First-principles data

Compound  Symmetry  System  Functional  Result
CuBi6Ag5Cs12Br36  C2/m  -  HSE06 hybrid DFT  formation energy from the elements -1.24 eV per atom
NdTlSe2  R-3m  neutral missing Se atom (v_Se), Se-rich  r2SCAN meta-GGA  defect formation enthalpy ΔHf 4.27 eV
Cd2Ca3As2Se2  R-3m  -  HSE06 hybrid DFT  calculated minimum direct band gap 1.96 eV; calculated Eg (with SOC) 1.83 eV
potassium dimolybdate  P-1  -  HSE06 hybrid DFT  calculated minimum direct band gap 4.87 eV; calculated Eg (with SOC) 4.86 eV